Calculated properties

Compound; Symmetry; System; Functional; Remark; Result; experiment
GaAl5Sb6; No. 156; neutral Sb self-interstitial, periodic cell with 36 atoms; SCAN; doubtful: the moment doesn't fit the electron count, so bands are partly filled on this k-mesh; "net spin moment of the cell 0.554 μB; largest spin moment on one atom 0.083 μB"; -
Ga2AlAs3; Imm2; (010) surface, 12.2 Å film; optB88-vdW; doubtful: it includes the strain energy of another functional's geometry; surface energy 0.71 J/m2; -
Hf3SSe5; No. 156; neutral S-site vacancy, 36-atom cell, chemical potentials of the pure elements; PBE+D3(BJ); -; formation energy 4.39 eV; -
BiInAsSb(11-20); No. 160; 4.1 Å thick film; LDA; -; density of states within about 0.2 eV of the Fermi level 0.374 states/eV per atom; -
PtNiCuAl3(110); No. 99; 6.3 Å thick film; PBEsol; -; surface energy 1.34 J/m2; -
Sn2SSe3; No. 8; 2D slab, 1-layer-thick film; r2SCAN+D3(BJ); doubtful; electron affinity 5.19 eV; -
rutile-type silicon dioxide(110); -; 11.9 Å thick film; PBE+D3(BJ); -; electron affinity 4.27 eV; SiO2 (phase not stated): electron affinity 0.9 eV
bcc iron(110); -; 13.8 Å thick film; PBE; -; calculated band gap 0.00 eV; bulk Fe (Im-3m): band gap 0 eV (a metal, no gap)
PtPdRu2Si4; No. 6; -; rev-vdW-DF2; -; calculated gap between filled and empty levels 0.000 eV; -
Ni2GeSi; P21/m; -; PBEsol; -; calculated band gap 0.00 eV; -
niobium diselenide (NbSe2); -; As atom occupying a Se lattice site in a sheet, biaxial strain ε_∥ = -0.75%, As doping level 12.5%; LDA; -; density of states within about 0.4 eV of the Fermi level 0.787 states/eV per atom; -
SnSiO4; Cmmm; (010) surface, 9.7 Å film; SevenNet-0+D3(BJ) (machine-learned potential); -; surface energy 1.53 J/m2; -
Sr4AlGa3Si4H4; No. 156; -; r2SCAN; -; calculated band gap 0.67 eV; -
AlBN2(11-20); No. 156; 4.3 Å thick film; PBEsol; -; surface energy 1.61 J/m2; -
WC-type tantalum monocarbide; No. 187; Se atom occupying a C lattice site, 1/18 substitution; PBE; -; substitution energy 0.21 eV; -
Y3Ag2(100); No. 127; 8.3 Å thick film; PBE; -; "mean distance to the nearest neighbour 2.979 Å; distance between the film's outermost nuclei 6.225 Å; shortest distance between two atoms 2.940 Å"; -